Computed values

Crystal, Space group, Functional, Re εr at 633 nm wavelength, Dielectric loss factor ε″ at 633 nm wavelength
HfZr8, P6/mmm, DFT (r2SCAN), 4.0, 24
KMo3S3, "P6_3/m, no. 176", r2SCAN+rVV10, 13, 3.6
BaRhPdBi2, P21/m, r2SCAN+rVV10, -3.4, 8.2
Y6Bi2SbTe3, "C2/m, no. 12", r2SCAN+rVV10, 7.8, 5.3
Ti2NiB2, Cmmm, DFT (r2SCAN), 8.1, 19
CaNi4SbAs2, "P4/mmm, no. 123", DFT (r2SCAN), -1.4, 12
La5Se7, C2/m, r2SCAN+rVV10, 6.9, 0.71
PdRhTe6, "R-3, no. 148", r2SCAN+rVV10, -11, 29
W3Pt11, Amm2, DFT (r2SCAN), 7.9, 38
SrRh2PdGa4, "R-3m, no. 166", DFT (r2SCAN), -6.7, 14
Mg2Ir2Ga, "Immm, no. 71", DFT (r2SCAN), -3.9, 19
Ti5N3H2, "R-3m, no. 166", DFT (r2SCAN), -3.9, 27
MoAl, Fd-3m, DFT (r2SCAN), -7.3, 20
La2PtCuZn4, Amm2, DFT (r2SCAN), -2.0, 25
ZrCu2Zn9, "I4_1/amd, no. 141", DFT (r2SCAN), -0.22, 28
RhPt6Zn, "P4/mmm, no. 123", DFT (r2SCAN), -19, 27
bcc beryllium, -, DFT (r2SCAN), 0.22, 10
SrLaNi2As2, "P-3m1, no. 164", DFT (r2SCAN), 1.5, 14
TiFeRh4Zn2, P4/mmm, DFT (r2SCAN), 9.3, 28
Sc4Rh2PdSn, R-3m, DFT (r2SCAN), -0.99, 6.8
WMnCoIr, "Pmmm, no. 47", DFT (r2SCAN), 7.7, 42
Sc5P4S, "I4/m, no. 87", DFT (r2SCAN), 9.4, 9.6
SrAu2, "Imma, no. 74", DFT (r2SCAN), 2.4, 13
Cu5Ge2, "R-3m, no. 166", DFT (r2SCAN), -9.0, 2.9